Calculations on the gas-phase reaction Si(OCH3)3(CH2CH2CH3) + SiF(OSiH3)3 → SiF(OCH3)2(CH2CH2CH3) + Si(OCH3)(OSiH3)3 (second reactant: a molecular model of a fluoride; surface modeled: silica) with PW6B95-D3(BJ)//ωB97X-D3(BJ) (remark: not checked against measurements; part of the path wasn't followed, so the barrier may be higher) yield an activation enthalpy at 298 K (from separated reactants, singlet path) of 51.9 kJ/mol. Calculations on the gas-phase reaction Sn(NEtMe)2 → SnH(NEtMe) + MeN=CHMe with r2SCAN-D4//PBE0-D3(BJ) (remark: not checked against measurements) yield an activation enthalpy at 298 K (one step) of 118.7 kJ/mol.